DFT results

FeCo<sub>5</sub> in P-6m2, hexagonal was studied in PBEsol (remark: doubtful), where its density of electronic states g(E) within roughly 0.4 eV on either side of the Fermi level equals 1.042 states/eV per atom and its spin polarization P close to the Fermi level equals -45.82 %.
Mo<sub>3</sub>Si<sub>5</sub>C<sub>8</sub> in P3m1, trigonal was studied in revTPSS, where its density of electronic states g(E) within roughly 0.4 eV on either side of the Fermi level equals 0.400 states/eV per atom.
Within PBE, a neutral nickel vacancy in W<sub>2</sub>Ni<sub>3</sub>Si in P6<sub>3</sub>/mmc, hexagonal (supercell of 36 atoms) is found to have a density of electronic states g(E) within roughly 0.4 eV on either side of the Fermi level of 0.959 states/eV per atom, a spin polarization P close to the Fermi level of -1.82 % and a maximum spin magnetic moment on a single atom of 0.143 μB.
A neutral nickel vacancy in PdNiGeSi in P2<sub>1</sub>/m, monoclinic (supercell of 32 atoms) was studied in PBEsol, where its density of electronic states g(E) within roughly 0.4 eV on either side of the Fermi level equals 0.333 states/eV per atom.
Au<sub>3</sub>Ag<sub>3</sub>In<sub>2</sub> in P2, monoclinic was studied in r²SCAN+D3(BJ), where its density of electronic states g(E) within roughly 0.4 eV on either side of the Fermi level equals 0.278 states/eV per atom.
ordered GaP<sub>0.5</sub>Sb<sub>0.5</sub> in R3m, rhombohedral was studied in PBE, where its density of electronic states g(E) within roughly 0.4 eV on either side of the Fermi level equals 0.060 states/eV per atom.
Within r2SCAN, Ti<sub>3</sub>Ta<sub>3</sub>Ru<sub>4</sub>Cu<sub>2</sub> in P-3m1, trigonal is found to have a density of electronic states g(E) within roughly 0.4 eV on either side of the Fermi level of 0.511 states/eV per atom.
Within GFN1-xTB (tight binding), TaWMo2Se8 in Pmm2 is found to have a density of electronic states g(E) within roughly 0.4 eV on either side of the Fermi level of 0.309 states/eV per atom.
Zn substituting for Ga in Li2AuGa in F-43m (1 in 8) was studied in r2SCAN, where its density of electronic states g(E) within roughly 0.4 eV on either side of the Fermi level equals 0.285 states/eV per atom.
Within rev-vdW-DF2, a neutral tellurium vacancy (site 3 of 5) in Sc<sub>2</sub>AuGaTe<sub>5</sub> in P3m1, trigonal (supercell of 36 atoms) is found to have a density of electronic states g(E) within roughly 0.4 eV on either side of the Fermi level of 0.343 states/eV per atom.
Within PBE+D3(BJ), a neutral tungsten vacancy (site 2 of 2) in NbW<sub>2</sub>MoS<sub>8</sub> in Pmm2, orthorhombic (supercell of 24 atoms) is found to have a density of electronic states g(E) within roughly 0.4 eV on either side of the Fermi level of 0.588 states/eV per atom.
Within GFN1-xTB (tight binding), a neutral Se vacancy in PtSSe in P21/m (24-atom cell) (remark: doubtful: it relaxed to a cell whose proportions differ from the given one's by over 8%) is found to have a density of electronic states g(E) within roughly 0.4 eV on either side of the Fermi level of 0.351 states/eV per atom.
Ti2Ga in P63/mmc was studied in LDA, where its density of electronic states g(E) within roughly 0.4 eV on either side of the Fermi level equals 1.029 states/eV per atom.
Within PBE, Ba2CoMnO5 in P4/mmm (remark: doubtful) is found to have a density of electronic states g(E) within roughly 0.4 eV on either side of the Fermi level of 0.498 states/eV per atom and a spin polarization P close to the Fermi level of -51.73 %.
Within PW91, neutral interstitial copper in Cu (supercell of 27 atoms) is found to have a density of electronic states g(E) within roughly 0.4 eV on either side of the Fermi level of 0.295 states/eV per atom.
MnNi3Al2 in P4/mmm was studied in PBEsol, where its density of electronic states g(E) within roughly 0.4 eV on either side of the Fermi level equals 0.568 states/eV per atom, its spin polarization P close to the Fermi level equals -19.27 % and its maximum spin magnetic moment on a single atom equals 3.351 μB.
Within PBEsol, gallium at the tin position (next to 2 Si and 2 Sn) in ordered Si<sub>0.5</sub>Sn<sub>0.5</sub> in I-4m2, tetragonal (with 6.67% gallium) is found to have a density of electronic states g(E) within roughly 0.4 eV on either side of the Fermi level of 0.172 states/eV per atom.
Within PBEsol, a neutral tin vacancy (next to 1 C) in Sn<sub>3</sub>CGe<sub>2</sub> in P3m1, trigonal (supercell of 24 atoms) is found to have a density of electronic states g(E) within roughly 0.4 eV on either side of the Fermi level of 0.329 states/eV per atom.
A neutral Al vacancy in RuAl2B6 in R-3m (36-atom cell) was studied in r2SCAN, where its density of electronic states g(E) within roughly 0.4 eV on either side of the Fermi level equals 0.223 states/eV per atom.
Within r²SCAN+D4, a neutral copper vacancy in AgCuAl in Imm2, orthorhombic (supercell of 27 atoms) is found to have a density of electronic states g(E) within roughly 0.4 eV on either side of the Fermi level of 0.228 states/eV per atom.
Within RPBE, Co substituting for Cu (8-fold site) in BaCu3Ga4 in P4/mmm (16.7% Co) is found to have a density of electronic states g(E) within roughly 0.4 eV on either side of the Fermi level of 0.521 states/eV per atom.
Within r2SCAN, Sn substituting for Li (site 1 of 2) in Li3Mg3Ag2 in Amm2 (1 in 12) is found to have a density of electronic states g(E) within roughly 0.4 eV on either side of the Fermi level of 0.331 states/eV per atom.
A neutral Ti vacancy in gamma-TiAl in P4/mmm (32-atom cell) was studied in r²SCAN+rVV10, where its density of electronic states g(E) within roughly 0.4 eV on either side of the Fermi level equals 0.825 states/eV per atom.
Neutral fluorine at an interstitial site in GaGe<sub>2</sub>SbTe<sub>5</sub> in P3m1, trigonal (supercell of 36 atoms) was studied in rVV10, where its density of electronic states g(E) within roughly 0.4 eV on either side of the Fermi level equals 0.342 states/eV per atom.
Antimony at the silicon position (site 3 of 5) in ordered Si<sub>2.5</sub>Ge<sub>1.5</sub>C in Cm, monoclinic (1 of 15 replaced) was studied in r2SCAN, where its density of electronic states g(E) within roughly 0.4 eV on either side of the Fermi level equals 0.158 states/eV per atom.
Li<sub>2</sub>In<sub>2</sub>Ta<sub>3</sub>NbN<sub>8</sub> in C222, orthorhombic was studied in r2SCAN (remark: doubtful: the average over energy may be far from the value at the Fermi level itself, and can even change the other way), where its density of electronic states g(E) within roughly 0.4 eV on either side of the Fermi level equals 0.246 states/eV per atom.
Within WC, CaLaCd<sub>2</sub> in Fm-3m, cubic is found to have a density of electronic states g(E) within roughly 0.4 eV on either side of the Fermi level of 0.716 states/eV per atom.
Within GFN1-xTB (tight binding), B4PN3 in Pm-3m is found to have a density of electronic states g(E) within roughly 0.4 eV on either side of the Fermi level of 0.307 states/eV per atom, a Voigt–Reuss–Hill shear modulus of 174.7 GPa, a polycrystalline Young's modulus (Hill) of 432.0 GPa and a largest normal-mode wavenumber at the simulation cell's Brillouin-zone center of 901.6 cm-1.
Within optB88-vdW, NbV<sub>3</sub>Se<sub>8</sub> in C2/m, monoclinic is found to have a density of electronic states g(E) within roughly 0.4 eV on either side of the Fermi level of 0.599 states/eV per atom, a spin polarization P close to the Fermi level of 54.67 % and a maximum spin magnetic moment on a single atom of 1.474 μB.
S substituting for N (5-fold site) in Ta4N5 in I4/m (1 in 20) was studied in PBEsol, where its density of electronic states g(E) within roughly 0.4 eV on either side of the Fermi level equals 0.214 states/eV per atom.
CoFe<sub>2</sub>O<sub>4</sub> in Fd-3m, cubic was studied in PBE, where its density of electronic states g(E) within roughly 0.4 eV on either side of the Fermi level equals 0.758 states/eV per atom, its spin polarization P close to the Fermi level equals -95.34 % and its maximum spin magnetic moment on a single atom equals 2.259 μB.
Within PBE, neutral niobium on the vanadium site in TaNbVN<sub>3</sub> in P3m1, trigonal (supercell of 24 atoms) is found to have a density of electronic states g(E) within roughly 0.4 eV on either side of the Fermi level of 0.134 states/eV per atom.